Computed values

shorted metal-ferroelectric-metal structure of Pca2_1 Hf0.5Zr0.5O2(001) with Mo(110) as top and bottom electrodes, 8 cation planes thick, ordered alloy, bcc Mo strained to fit the film, abrupt single-domain model, polarization counted from cubic fluorite, with 1/2 O added for each outermost cation at its top interface, at the bottom electrode
functional: RPBE on r2SCAN+rVV10 geometries
remark: the same calculation in r2SCAN+rVV10 missed its lab check; includes any change in the interface's bonding
ΔφBn on switching P from pointing toward the electrode to pointing away from it: 0.06 eV

metal-ferroelectric-metal stack of (111)-oriented Pca2_1 HfO2 and Ag(111) electrodes at zero bias, film: 6 cation layers, single domain, electrodes: FCC Ag strained to film, interfaces: abrupt, polarization reference: cubic fluorite
functional: LDA on r2SCAN+rVV10 geometries
remark: the same calculation in r2SCAN+rVV10 missed its lab check; the electrode is strained by up to 7.0%; an electrode reconstructed; includes any change in the interface's bonding
ΔφBn on switching P from pointing toward the electrode to pointing away from it: 0.59 eV

shorted metal-ferroelectric-metal structure of Pca2_1 Hf0.5Zr0.5O2(111) with Ru(0001) as top and bottom electrodes, 6 cation planes thick, ordered alloy, hcp Ru strained to fit the film, abrupt single-domain model, polarization counted from cubic fluorite, with Sc in place of all the outermost cations and 1/2 O removed for each outermost cation at its top interface, at the top electrode
functional: PBEsol on r2SCAN+rVV10 geometries
remark: the same calculation in r2SCAN+rVV10 missed its lab check; includes any change in the interface's bonding
ΔφBn on switching P from pointing toward the electrode to pointing away from it: 0.04 eV

metal-ferroelectric-metal stack of (111)-oriented Pca2_1 Hf0.5Zr0.5O2 and Pt(111) electrodes at zero bias, 6 cation planes thick, ordered alloy, fcc Pt strained to fit the film, abrupt single-domain model, polarization counted from cubic fluorite, with 1/2 O added and 1/2 H added for each outermost cation at its top interface, at the bottom electrode
functional: PBEsol on r2SCAN+rVV10 geometries
remark: the same calculation in r2SCAN+rVV10 missed its lab check; an electrode reconstructed; includes any change in the interface's bonding
ΔφBn on switching P from pointing toward the electrode to pointing away from it: 0.13 eV

wurtzite Al0.67Sc0.33N(0001) thin-film capacitor with its top and bottom Mo(110) electrodes shorted together, 8 cation planes thick, ordered alloy with zigzag chains of the rarer cation, bcc Mo strained to fit the film, abrupt single-domain model, with 1/3 N removed and 1/3 O added for each outermost cation at its top interface, at the top electrode
functional: TASK on r2SCAN+rVV10 geometries
remark: the same calculation in r2SCAN+rVV10 missed its lab check; includes any change in the interface's bonding
ΔφBn on switching P from pointing toward the electrode to pointing away from it: 0.22 eV

shorted metal-ferroelectric-metal structure of Pca2_1 Hf0.5Zr0.5O2(001) with W(110) as top and bottom electrodes, 8 cation planes thick, ordered alloy, bcc W strained to fit the film, abrupt single-domain model, polarization counted from cubic fluorite, with Mo in place of the metal of the electrode's first plane at its top interface, at the bottom electrode
functional: PBEsol on r2SCAN+rVV10 geometries
remark: the same calculation in r2SCAN+rVV10 missed its lab check; includes any change in the interface's bonding
ΔφBn on switching P from pointing toward the electrode to pointing away from it: -0.48 eV

shorted Hf0.5Zr0.5O2 FeCAP (Pca21 phase, (001) orientation) with RuAl(110) on both sides, 8 cation planes thick, ordered alloy, CsCl-type RuAl strained to fit the film, abrupt single-domain model, polarization counted from cubic fluorite, with 1/2 N added for each outermost cation at its top interface, at the bottom electrode
functional: TASK on r2SCAN+rVV10 geometries
remark: the same calculation in r2SCAN+rVV10 missed its lab check; includes any change in the interface's bonding
ΔφBn on switching P from pointing toward the electrode to pointing away from it: -0.08 eV

(001)-oriented polar orthorhombic Hf0.5Zr0.5O2 (space group Pca2_1) between short-circuited titanium-terminated TiN(111) electrodes, 8 cation planes thick, ordered alloy, rock-salt TiN strained to fit the film, abrupt single-domain model, polarization counted from cubic fluorite, with 1/6 O added for each outermost cation at its top interface, at the top electrode
functional: r2SCAN+rVV10
remark: this method missed its lab check; sensitive to spin; includes any change in the interface's bonding
ΔφBn on switching P from pointing toward the electrode to pointing away from it: 0.15 eV
effective screening length λ_eff: 0.013 Å